Calculated properties

formula & space group & case & theory & E$_{vac}$ − E$_{CBM}$ [eV] \\
\hline
gold monoiodide (AuI) & P4$_2$/ncm, #138 & isolated sheet, 1L & rVV10 & 3.27 \\
Hf$_3$ZrS$_{12}$ & - & isolated sheet & GGA-PBEsol & 4.95 \\
Al$_{3}$As$_{5}$GaIn & R3m, rhombohedral & (11$\bar{2}$0) facet, film thickness 8.2 Å & PW91 & 3.94 \\
GaAl$_2$AsSb$_2$ (11$\bar{2}$0) & P3m1, #156 & film thickness 4.3 Å & GGA-PBEsol & 3.52 \\